Crystal, Symmetry, Case, Functional, κ_L [W/(m K)], κ_lat without phonon-isotope scattering [W/(m K)], κ_L at 100 nm grain size [W/(m K)], Lattice contribution to the thermal diffusivity [mm²/s], Constant-volume heat capacity [MJ/(m³ K)], Heat-capacity-weighted anharmonic linewidth-to-frequency ratio in percent
defect stannite ZnGa2Se4, I-42m, at 300 K, r2SCAN meta-GGA, 9.4, 9.7, 4.8, 5.7, 1.63, 0.72